First-principles data

Calculations on MgZnO2 (R-3m) with r²SCANh yield a calculated band gap of 4.3 eV. When Mg0.5Zn0.5O (alloy) is measured, the band gap is 4.5 eV (film). With PBEsol, we obtain for HgZnS2 (P3m1, no. 156) (+0.5% equibiaxial strain in (10-10)) a lattice constant c of 6.611 Å, a density of 6.145 g/cm³, a mean distance to the nearest neighbour of 2.381 Å, a shortest distance from Hg to its first shell of neighbours of 2.512 Å, a longest distance from Hg to its first shell of neighbours of 2.523 Å and a strain normal to the (10-10) plane of -0.546 %. Calculations on PbMnI4 (R-3m, no. 166) with r²SCAN+rVV10 yield a net magnetic moment of 0.8 μB per atom. With PBEsol, we obtain for InGa2P3 (P3m1, no. 156) a density of 4.405 g/cm³, a mean distance to the nearest neighbour of 2.386 Å, a lattice constant a of 3.934 Å, a lattice constant c of 19.54 Å and a mean distance from the P site to its 4 nearest neighbours of 2.422 Å. With PBE+D3, we obtain for MgZnF4 (I41/amd, no. 141) (at p = 7.5 GPa) a calculated smallest direct gap of 4.937 eV. Calculations on SnTeSeO8 (P3m1) (on the lattice of SnMoTeO8) with HSE06@PBE yield a calculated band gap of 2.3 eV. Calculations on Ti3CN2 (Cmcm, no. 63) with r2SCAN yield a volume of 10 Å³ per atom. Calculations on Cd2SnMgO4 (Pmm2, no. 25) with r²SCAN+rVV10 yield a calculated smallest direct gap of 1.958 eV. With PBEsol, we obtain for Mn3FeGe4 (R3) (at 2 GPa) a density of states within about 0.2 eV of the Fermi level of 0.553 states/eV per atom, a spin polarisation near the Fermi level of -51.19 % and a largest spin moment on one atom of 2.067 μB. Calculations on InAlN2 (P3m1) (+0.5% biaxial strain in the (0001) plane) with LAK yield a hole mass (harmonic mean over directions) of 0.570 m_e, an energy relative to the unstrained cell of 0.540 meV/atom and a mean in-plane stress, positive in tension of 1.661 GPa. Calculations on K3CrF7 (P4/mbm, no. 127) with PBE yield a lattice constant a of 8.033 Å, a lattice constant c of 5.632 Å, a density of 2.762 g/cm³, a mean distance to the nearest neighbour of 2.171 Å, a shortest distance from Cr to its first shell of neighbours of 1.827 Å and a longest distance from Cr to its first shell of neighbours of 1.880 Å. With SevenNet-0 (machine-learned potential), we obtain for Si5GeP8 (Pm, no. 6) a volume of 21 Å³ per atom.